Calculated properties

An O vacancy (V_O) in α-tellurium dioxide (P41212, tetragonal) was studied in r2SCAN with HSE06 band edges (remark: further charges may be stable), where its ZPL (e⁻ capture at q = +2) equals 2.20 eV, its relaxation energy E_rel (electron capture, initial charge +2) equals 1.46 eV, its average phonon energy ⟨ħω⟩ for electron trapping at a defect of charge +2 equals 29 meV, its Huang–Rhys factor S (lower bound, electron capture, q = +2) equals 51.2, its classical electron capture barrier for charge state +2 equals 0.09 eV and its peak emission energy Eem for electron capture at charge +2 (if radiative) equals 0.73 eV.

Fe on Mg's site in Mg3ZnSe4 (P-43m) was studied in r2SCAN+rVV10 with HSE06 band edges, where its ZPL (e⁻ capture at q = +1) equals 2.01 eV, its relaxation energy E_rel (electron capture, initial charge +1) equals 0.30 eV, its average phonon energy ⟨ħω⟩ for electron trapping at a defect of charge +1 equals 30 meV, its Huang–Rhys factor S (lower bound, electron capture, q = +1) equals 10.0, its classical electron capture barrier for charge state +1 equals 2.45 eV and its peak emission energy Eem for electron capture at charge +1 (if radiative) equals 1.71 eV.